DFT results

HfBe2 (P6/mmm) by PBEsol -> cell volume per atom 12.8 Å³/atom
TbCuAs2 (P4/nmm) by PBEsol -> shear elastic modulus 54 GPa, Young modulus 139 GPa